Simulation summary

With PET-OMAD-S (machine-learned potential), we obtain for trigonal Ti3Ta2NbC6 (P-3m1, #164) a formation energy of -0.9 eV per atom.